| Formula | Space group | Case | Method | Remark | ΔE$_{f}$ [eV atom⁻¹] |
|---|---|---|---|---|---|
| Ca$_{3}$Ni$_{7}$SiGe | R-3m | R-3m-type order, 100% pairs of dissimilar atoms | r²SCAN+rVV10 | - | -0.3 |
| Sn$_{7}$S$_{3}$SeTe$_{3}$ | R3m | - | DFT-HSE06 | doubtful: it includes the strain energy of another functional's geometry | -0.3 |